Relaxed structures from a DFT study of interstitial Cu at the Cd core of the Frank partial of interstitial type in CdTe (F-43m)

They can include metastable forms and reference structures, such as a clean host or a free molecule. Learned potentials proposed many of the starting structures, and made any amorphous part.

The defect in the dipole's cell (Cd312CuTe312, net moment 1 μB), relaxed in r2SCAN:
625
Lattice="24.1519 -24.6526 0.0031 23.9229 24.6526 -0.1369 0 0 18.5481" pbc="T T T"
Cd 36.135 -7.954 -0.061
Cd 38.881 -4.725 -0.06
Cd 30.862 -3.413 -0.056
Te 30.928 -0.529 -0.061
Te 25.316 3.312 -0.058
Te 33.558 3.306 -0.094
Cd 28.043 4.227 -0.068
Cd 35.857 5.022 -0.101
Te 19.866 7.141 -0.065
Te 28.043 7.086 -0.09
Cd 22.592 8.013 -0.079
Cd 38.497 9.274 -0.135
Te 22.674 10.865 -0.093
Te 14.635 11.646 -0.05
Cd 17.411 12.202 -0.08
Cd 33.287 12.331 -0.128
Cd 25.469 -22.229 -0.006
Te 27.93 -15.617 -0.03
Cd 30.619 -14.764 -0.028
Te 14.688 -12.538 0.006
Te 30.629 -11.948 -0.035
Cd 17.252 -11.264 -0.014
Cd 33.398 -11.346 -0.039
Cd 25.307 -10.846 -0.039
Te 9.502 -9.484 0.001
Te 33.355 -8.495 -0.047
Te 17.36 -8.417 -0.012
Cd 12.052 -8.17 0.02
Te 25.345 -8.006 -0.041
Cd 19.936 -7.166 -0.027
Cd 28.05 -7.101 -0.048
Te 12.223 -5.343 0.047
Cd 6.767 -5.114 0.012
Te 19.968 -4.304 -0.026
Te 28.118 -4.251 -0.048
Cd 22.644 -3.306 -0.032
Te 6.713 -2.293 -0.002
Te 38.797 -1.918 -0.042
Te 22.627 -0.448 -0.037
Cd 17.056 0.311 -0.034
Cd 25.352 0.458 -0.022
Te 17.02 3.326 0.016
Cd 19.748 4.256 -0.039
Te 11.858 8.558 0.02
Cd 14.698 8.777 -0.033
Cd 11.825 5.801 0.293
Cu 36.935 -0.402 0.989
Cd 37.849 1.901 1.779
Te 8.09 1.547 2.006
Te 43.137 -2.353 2.141
Cd 40.525 -1.366 2.117
Cd 13.669 -1.042 2.091
Cd 45.459 2.383 2.132
Cd 34.577 8.663 2.145
Te 40.245 -5.798 2.19
Cd 43.002 -5.157 2.188
Te 16.006 -4.687 2.233
Cd 8.062 -1.251 2.225
Te 34.757 -1.074 2.221
Te 40.628 1.434 2.168
Cd 5.391 2.389 2.181
Te 29.457 3.293 2.247
Te 12.864 4.113 2.232
Cd 32.15 4.279 2.223
Te 37.436 4.614 2.2
Cd 40.031 5.775 2.163
Te 23.961 7.079 2.242
Te 32.112 7.182 2.2
Cd 26.668 8.014 2.229
Te 26.727 10.865 2.212
Te 18.64 11.086 2.241
Te 34.693 11.514 2.175
Cd 21.371 11.87 2.225
Cd 29.394 11.886 2.199
Te 21.404 14.708 2.205
Te 29.454 14.741 2.189
Cd 24.097 15.602 2.196
Cd 16.078 16.037 2.218
Cd 32.04 15.954 2.191
Te 24.096 18.435 2.175
Cd 26.75 19.413 2.178
Cd 24.102 23.225 2.152
Te 24.184 -23.257 2.269
Te 21.372 -19.45 2.29
Cd 23.999 -18.433 2.289
Te 16.032 -16.061 2.31
Te 31.927 -15.75 2.28
Te 23.955 -15.606 2.288
Cd 18.624 -14.892 2.299
Cd 26.612 -14.644 2.282
Te 34.686 -12.347 2.306
Te 18.664 -12.062 2.301
Cd 13.289 -11.761 2.326
Te 26.623 -11.815 2.284
Cd 29.324 -10.952 2.283
Cd 21.276 -10.92 2.289
Te 37.421 -9.038 2.269
Te 21.321 -8.073 2.287
Te 29.34 -8.118 2.278
Cd 15.944 -7.546 2.275
Cd 32.089 -7.404 2.272
Cd 23.993 -7.073 2.282
Te 8.223 -5.868 2.308
Te 32.101 -4.542 2.271
Te 24.047 -4.223 2.276
Cd 34.906 -4.015 2.281
Cd 18.561 -3.399 2.292
Cd 26.758 -3.305 2.276
Te 2.822 -2.403 2.314
Te 18.507 -0.512 2.29
Te 26.811 -0.451 2.273
Cd 29.567 0.424 2.285
Cd 21.211 0.473 2.274
Te 21.169 3.335 2.277
Cd 23.91 4.226 2.263
Cd 15.652 4.592 2.258
Te 5.057 5.202 2.268
Cd 7.702 6.095 2.275
Te 15.842 7.51 2.271
Cd 18.594 8.227 2.254
Cd 13.34 12.751 2.265
Te 13.428 -8.921 2.355
Cd 10.8 -4.612 2.364
Cd 10.54 9.482 2.37
Te 10.875 -1.773 2.46
Cd 37.13 -0.025 3.739
Te 39.058 -2.037 4.431
Cd 11.782 5.474 4.441
Cd 25.511 -22.246 4.531
Cd 38.921 -4.827 4.497
Cd 44.385 -1.417 4.478
Te 4.01 1.435 4.473
Te 44.33 1.391 4.504
Cd 8.979 2.355 4.537
Te 33.592 3.344 4.535
Cd 35.906 5.095 4.55
Te 41.402 5.077 4.512
Te 28.053 7.086 4.542
Te 35.964 7.942 4.488
Cd 30.73 8.103 4.522
Cd 38.5 9.278 4.487
Te 22.677 10.867 4.543
Te 30.766 10.977 4.516
Cd 25.372 11.798 4.53
Cd 33.304 12.307 4.5
Te 25.423 14.642 4.513
Te 17.363 15.005 4.541
Cd 28.086 15.637 4.505
Cd 20.111 15.701 4.528
Te 20.126 18.52 4.513
Te 28.102 18.478 4.485
Cd 22.809 19.41 4.502
Te 22.862 22.239 4.481
Te 25.301 -19.42 4.594
Cd 20.087 -18.52 4.628
Cd 27.938 -18.447 4.589
Te 20.013 -15.709 4.622
Te 27.924 -15.627 4.594
Cd 30.609 -14.767 4.58
Cd 22.641 -14.651 4.612
Te 14.701 -12.535 4.633
Te 30.629 -11.948 4.599
Te 22.638 -11.819 4.612
Cd 33.39 -11.311 4.625
Cd 17.253 -11.236 4.609
Cd 25.308 -10.843 4.607
Te 9.506 -9.5 4.646
Te 33.358 -8.471 4.602
Te 17.344 -8.388 4.593
Te 25.349 -8.002 4.604
Cd 36.142 -7.943 4.603
Cd 19.934 -7.176 4.603
Cd 28.055 -7.095 4.603
Cd 6.792 -5.079 4.602
Te 36.094 -5.07 4.647
Te 19.979 -4.314 4.59
Te 28.128 -4.244 4.598
Cd 14.69 -3.945 4.626
Cd 30.875 -3.41 4.598
Cd 22.652 -3.303 4.587
Te 6.828 -2.249 4.567
Cd 4.141 -1.385 4.601
Te 30.989 -0.523 4.605
Te 22.645 -0.447 4.577
Cd 17.104 0.408 4.616
Cd 33.761 0.403 4.635
Cd 25.373 0.458 4.575
Cd 41.68 2.281 4.625
Te 25.326 3.313 4.576
Te 16.972 3.365 4.577
Cd 28.053 4.227 4.564
Cd 19.728 4.256 4.585
Te 8.976 5.16 4.598
Te 19.863 7.141 4.574
Cd 22.59 8.013 4.561
Te 11.841 8.318 4.622
Cd 14.648 8.741 4.573
Te 14.598 11.606 4.581
Cd 17.377 12.171 4.558
Cd 12.028 -8.13 4.675
Te 14.587 -1.085 4.678
Te 12.137 -5.294 4.751
Te 11.721 1.753 4.931
Cd 11.554 -1.105 5.086
Cd 37.586 1.848 5.635
Te 40.22 -5.795 6.838
Cd 42.971 -5.15 6.828
Te 43.094 -2.342 6.795
Cd 40.475 -1.369 6.766
Te 7.674 1.392 6.799
Te 40.231 1.407 6.84
Cd 45.629 2.388 6.782
Te 37.384 4.414 6.844
Cd 39.9 5.751 6.794
Te 32.109 7.173 6.84
Cd 34.563 8.674 6.822
Te 26.726 10.865 6.848
Te 34.69 11.518 6.826
Cd 29.393 11.887 6.833
Te 21.407 14.698 6.845
Te 29.444 14.741 6.827
Cd 24.1 15.599 6.833
Cd 32.025 15.96 6.818
Te 24.119 18.433 6.815
Cd 26.777 19.411 6.806
Cd 24.156 23.232 6.779
Te 24.334 -23.248 6.897
Te 21.416 -19.454 6.935
Te 29.202 -19.41 6.921
Cd 24.032 -18.424 6.918
Te 15.994 -16.08 6.95
Te 31.906 -15.718 6.91
Te 23.979 -15.599 6.924
Cd 18.589 -14.906 6.931
Cd 26.639 -14.638 6.919
Te 34.691 -12.402 6.917
Te 18.641 -12.068 6.93
Te 26.643 -11.807 6.921
Cd 21.255 -10.93 6.928
Cd 29.343 -10.929 6.918
Te 37.425 -9.066 6.909
Te 21.304 -8.08 6.925
Te 29.382 -8.09 6.917
Cd 15.973 -7.608 6.94
Cd 32.133 -7.331 6.92
Cd 23.974 -7.078 6.917
Te 16.094 -4.756 6.926
Te 32.184 -4.461 6.918
Te 24.022 -4.227 6.913
Cd 18.609 -3.384 6.909
Cd 26.732 -3.313 6.907
Te 2.874 -2.402 6.912
Te 18.553 -0.504 6.908
Te 26.769 -0.458 6.899
Cd 29.509 0.421 6.884
Cd 21.244 0.478 6.893
Cd 5.063 2.432 6.878
Te 21.161 3.341 6.902
Te 29.46 3.291 6.879
Cd 23.902 4.227 6.888
Cd 32.164 4.267 6.863
Cd 7.71 6.143 6.905
Te 23.966 7.08 6.876
Te 15.814 7.495 6.907
Cd 26.673 8.014 6.858
Cd 18.586 8.219 6.892
Cd 10.538 9.408 6.913
Te 18.632 11.076 6.877
Cd 21.367 11.86 6.861
Cd 13.338 12.728 6.906
Cd 16.078 16.04 6.862
Cd 13.297 -11.784 6.953
Te 13.442 -8.947 6.969
Te 8.159 -5.861 6.95
Cd 34.963 -3.735 6.973
Cd 8.069 -1.421 6.956
Te 35.065 -0.791 7.012
Cd 15.912 4.544 6.966
Cd 10.689 -4.534 7.082
Te 12.983 4.722 7.096
Te 10.745 -1.764 7.599
Te 12.02 2.138 7.637
Te 14.539 -0.915 8.815
Cd 9.221 2.517 8.8
Cd 37.044 0.102 9.041
Te 39.023 -2.029 9.087
Cd 44.408 -1.417 9.101
Te 44.317 1.392 9.062
Cd 41.67 2.31 9.076
Te 41.393 5.097 9.098
Te 35.977 7.862 9.117
Cd 38.482 9.266 9.136
Te 30.763 10.976 9.15
Cd 33.292 12.325 9.138
Cd 28.075 15.625 9.147
Te 20.135 18.533 9.139
Te 28.072 18.463 9.141
Cd 22.819 19.421 9.128
Te 22.888 22.249 9.101
Te 25.291 -19.411 9.249
Cd 20.088 -18.517 9.244
Cd 27.928 -18.439 9.243
Te 20.006 -15.707 9.246
Te 27.928 -15.621 9.243
Cd 30.617 -14.768 9.246
Cd 22.638 -14.66 9.239
Te 30.628 -11.952 9.238
Te 22.633 -11.828 9.242
Cd 33.398 -11.352 9.236
Cd 25.302 -10.853 9.236
Te 33.356 -8.501 9.228
Te 25.335 -8.014 9.233
Cd 36.136 -7.962 9.226
Cd 19.934 -7.168 9.245
Cd 28.038 -7.114 9.229
Te 36.09 -5.09 9.245
Cd 38.916 -4.822 9.172
Te 19.965 -4.305 9.245
Te 28.095 -4.266 9.226
Cd 14.665 -3.76 9.152
Cd 30.837 -3.442 9.226
Cd 22.641 -3.308 9.234
Te 30.84 -0.556 9.238
Te 22.624 -0.45 9.223
Cd 17.057 0.31 9.236
Cd 33.565 0.323 9.218
Cd 25.349 0.457 9.215
Te 3.944 1.419 9.241
Te 25.314 3.311 9.206
Te 33.541 3.295 9.2
Cd 28.041 4.224 9.19
Cd 19.748 4.256 9.233
Cd 35.873 4.98 9.177
Te 9.057 5.257 9.213
Te 19.865 7.142 9.211
Te 28.045 7.083 9.177
Cd 22.591 8.013 9.194
Cd 30.721 8.1 9.155
Cd 14.696 8.773 9.24
Te 22.672 10.867 9.184
Te 14.634 11.642 9.223
Cd 25.368 11.791 9.167
Cd 17.411 12.194 9.2
Te 25.412 14.635 9.157
Te 17.382 15.024 9.181
Cd 20.129 15.715 9.164
Cd 25.465 -22.235 9.273
Te 14.686 -12.543 9.281
Cd 17.249 -11.266 9.259
Te 9.504 -9.489 9.271
Te 17.358 -8.418 9.261
Cd 12.052 -8.171 9.291
Te 12.223 -5.343 9.319
Cd 6.763 -5.113 9.286
Te 6.707 -2.293 9.277
Cd 4.042 -1.402 9.275
Te 17.02 3.325 9.288
Te 11.857 8.554 9.294
Cd 11.825 5.796 9.568
Cd 37.732 1.898 10.928
Te 8.095 1.547 11.28
Te 43.13 -2.347 11.428
Cd 40.52 -1.363 11.367
Cd 13.672 -1.039 11.363
Cd 45.468 2.378 11.424
Cd 40.015 5.774 11.445
Cd 34.563 8.666 11.418
Te 37.426 -9.048 11.548
Cd 15.942 -7.546 11.548
Cd 32.083 -7.416 11.545
Te 40.244 -5.803 11.481
Cd 42.998 -5.153 11.468
Te 16.005 -4.687 11.506
Te 32.081 -4.557 11.549
Te 24.024 -4.236 11.549
Cd 26.733 -3.322 11.549
Cd 8.065 -1.252 11.498
Te 26.734 -0.468 11.541
Cd 29.457 0.435 11.546
Cd 21.212 0.47 11.54
Te 40.516 1.432 11.462
Cd 5.397 2.39 11.452
Te 21.168 3.333 11.548
Te 29.43 3.298 11.518
Te 12.865 4.108 11.507
Cd 23.91 4.222 11.531
Cd 32.129 4.275 11.505
Cd 15.653 4.59 11.532
Te 37.41 4.616 11.53
Te 5.059 5.201 11.541
Cd 7.703 6.095 11.548
Te 23.962 7.075 11.513
Te 32.102 7.179 11.475
Te 15.843 7.508 11.545
Cd 26.669 8.01 11.497
Cd 18.595 8.228 11.531
Te 26.728 10.861 11.483
Te 18.639 11.088 11.524
Te 34.689 11.517 11.451
Cd 21.37 11.872 11.505
Cd 29.394 11.885 11.469
Cd 13.341 12.742 11.54
Te 21.401 14.711 11.493
Te 29.455 14.74 11.461
Cd 24.095 15.603 11.476
Cd 16.082 16.031 11.503
Cd 32.04 15.954 11.459
Te 24.093 18.437 11.462
Cd 26.748 19.412 11.458
Cd 24.089 23.22 11.461
Te 24.19 -23.26 11.557
Te 21.376 -19.457 11.574
Cd 24.002 -18.435 11.566
Te 16.019 -16.064 11.587
Te 31.927 -15.751 11.554
Te 23.953 -15.609 11.563
Cd 18.614 -14.898 11.571
Cd 26.611 -14.65 11.556
Te 34.686 -12.35 11.582
Te 18.655 -12.067 11.575
Cd 13.286 -11.76 11.597
Te 26.619 -11.822 11.559
Cd 29.32 -10.96 11.556
Cd 21.268 -10.928 11.562
Te 13.426 -8.921 11.628
Te 21.31 -8.082 11.561
Te 29.333 -8.128 11.552
Cd 23.981 -7.085 11.557
Te 8.225 -5.868 11.578
Cd 10.803 -4.61 11.636
Cd 34.871 -3.96 11.585
Cd 18.56 -3.4 11.565
Te 2.812 -2.404 11.603
Te 34.657 -1.044 11.612
Te 18.507 -0.513 11.561
Cd 10.541 9.479 11.645
Te 10.879 -1.771 11.733
Cd 36.958 -0.203 13.013
Te 39.028 -2.027 13.686
Te 4.023 1.436 13.748
Cd 11.785 5.473 13.715
Cd 25.528 -22.241 13.806
Cd 38.889 -4.828 13.772
Te 6.833 -2.25 13.841
Cd 44.313 -1.433 13.808
Te 44.312 1.381 13.788
Cd 8.979 2.357 13.811
Te 33.538 3.297 13.81
Cd 28.038 4.226 13.844
Cd 35.779 5.116 13.832
Te 41.391 5.071 13.795
Te 19.866 7.139 13.849
Te 28.046 7.085 13.816
Te 35.943 7.947 13.773
Cd 22.594 8.009 13.834
Cd 30.721 8.104 13.794
Cd 14.651 8.74 13.847
Cd 38.49 9.278 13.761
Te 22.68 10.864 13.818
Te 30.762 10.978 13.789
Cd 25.375 11.794 13.803
Cd 17.376 12.184 13.839
Cd 33.297 12.315 13.77
Te 25.427 14.639 13.788
Te 17.358 15.021 13.837
Cd 28.09 15.635 13.778
Cd 20.105 15.718 13.81
Te 20.11 18.54 13.806
Te 28.108 18.476 13.76
Cd 22.8 19.415 13.785
Te 22.807 22.246 13.778
Te 25.309 -19.417 13.87
Cd 20.083 -18.523 13.903
Cd 27.945 -18.445 13.863
Te 20.004 -15.714 13.895
Te 27.925 -15.625 13.869
Cd 30.61 -14.766 13.855
Cd 22.635 -14.659 13.886
Te 14.693 -12.536 13.907
Te 30.628 -11.948 13.875
Te 22.63 -11.827 13.886
Cd 33.389 -11.313 13.901
Cd 17.247 -11.239 13.884
Cd 25.3 -10.855 13.881
Te 9.505 -9.494 13.917
Te 33.353 -8.472 13.877
Te 17.338 -8.391 13.868
Cd 12.029 -8.128 13.948
Te 25.335 -8.016 13.879
Cd 36.135 -7.95 13.873
Cd 19.929 -7.181 13.879
Cd 28.039 -7.117 13.878
Cd 6.797 -5.081 13.874
Te 36.074 -5.074 13.915
Te 19.971 -4.319 13.866
Te 28.089 -4.269 13.873
Cd 14.692 -3.942 13.899
Cd 30.831 -3.44 13.872
Cd 22.643 -3.311 13.865
Cd 4.149 -1.384 13.879
Te 30.786 -0.555 13.891
Te 22.623 -0.454 13.856
Cd 17.11 0.408 13.89
Cd 25.342 0.457 13.862
Cd 41.675 2.277 13.862
Te 25.314 3.31 13.853
Te 16.975 3.365 13.851
Cd 19.732 4.254 13.859
Te 8.978 5.162 13.872
Te 11.844 8.317 13.896
Te 14.601 11.605 13.856
Te 12.14 -5.292 14.023
Te 14.59 -1.082 13.95
Cd 33.51 0.275 13.962
Te 11.721 1.759 14.216
Cd 37.726 2.103 14.226
Cd 11.559 -1.101 14.358
Cd 45.644 2.397 16.043
Cd 24.152 23.232 16.048
Te 40.177 -5.741 16.144
Cd 42.935 -5.117 16.108
Te 42.93 -2.299 16.101
Cd 40.267 -1.342 16.145
Te 35.153 -0.69 16.123
Te 7.68 1.392 16.074
Te 40.119 1.447 16.082
Cd 32.149 4.268 16.126
Te 37.353 4.334 16.073
Cd 39.859 5.736 16.063
Te 32.096 7.176 16.117
Cd 26.672 8.012 16.136
Cd 34.533 8.696 16.096
Te 26.728 10.863 16.122
Te 34.68 11.534 16.1
Cd 21.37 11.862 16.134
Cd 29.393 11.886 16.108
Te 21.41 14.701 16.117
Te 29.447 14.74 16.101
Cd 24.103 15.598 16.105
Cd 32.027 15.962 16.093
Cd 16.067 16.087 16.148
Te 24.123 18.432 16.087
Cd 26.781 19.411 16.078
Te 24.342 -23.246 16.164
Te 21.424 -19.448 16.203
Te 29.207 -19.406 16.196
Cd 24.04 -18.417 16.191
Te 15.982 -16.094 16.219
Te 31.909 -15.715 16.185
Te 23.981 -15.593 16.197
Cd 18.58 -14.915 16.205
Cd 26.642 -14.633 16.193
Te 34.693 -12.399 16.193
Te 18.635 -12.075 16.204
Cd 13.293 -11.78 16.229
Te 26.648 -11.802 16.195
Cd 21.25 -10.936 16.203
Cd 29.348 -10.919 16.193
Te 37.424 -9.065 16.177
Te 13.44 -8.944 16.244
Te 21.299 -8.086 16.2
Te 29.393 -8.08 16.19
Cd 15.972 -7.607 16.216
Cd 32.145 -7.306 16.195
Cd 23.969 -7.084 16.194
Te 8.164 -5.86 16.224
Te 16.092 -4.755 16.202
Te 32.2 -4.434 16.18
Te 24.013 -4.234 16.191
Cd 34.971 -3.63 16.19
Cd 18.607 -3.385 16.186
Cd 26.723 -3.32 16.192
Te 2.869 -2.402 16.182
Cd 8.078 -1.421 16.228
Te 18.551 -0.505 16.187
Te 26.725 -0.466 16.195
Cd 29.446 0.428 16.222
Cd 21.242 0.477 16.18
Cd 5.072 2.437 16.154
Te 21.16 3.339 16.179
Te 29.443 3.297 16.163
Cd 23.901 4.224 16.171
Cd 15.915 4.545 16.241
Cd 7.715 6.146 16.179
Te 23.966 7.077 16.153
Te 15.817 7.497 16.182
Cd 18.589 8.22 16.165
Cd 10.541 9.411 16.186
Te 18.635 11.078 16.15
Cd 13.341 12.729 16.179
Cd 10.693 -4.532 16.355
Te 12.986 4.726 16.371
Te 10.753 -1.763 16.872
Te 12.025 2.143 16.922
Cd 37.327 1.314 17.566
Te 14.539 -0.914 18.093
Cd 9.225 2.518 18.078
Cd 44.379 -1.42 18.349
Te 44.32 1.394 18.307
Cd 41.679 2.318 18.291
Te 41.388 5.102 18.347
Cd 14.664 -3.76 18.429
Cd 33.696 0.335 18.386
Te 35.98 7.881 18.37
Cd 30.717 8.104 18.437
Te 30.761 10.979 18.427
Cd 25.37 11.79 18.441
Te 25.416 14.633 18.428
Te 17.38 15.033 18.446
Cd 28.078 15.624 18.421
Cd 20.128 15.724 18.431
Te 20.128 18.543 18.395
Te 28.076 18.462 18.412
Cd 22.815 19.423 18.395
Te 22.863 22.253 18.358
Te 25.295 -19.407 18.521
Cd 20.087 -18.513 18.507
Cd 27.931 -18.435 18.518
Te 20.007 -15.703 18.517
Cd 22.64 -14.656 18.512
Te 22.638 -11.824 18.515
Te 36.064 -5.084 18.456
Cd 4.052 -1.4 18.537
Te 3.947 1.421 18.511
Te 9.058 5.257 18.489
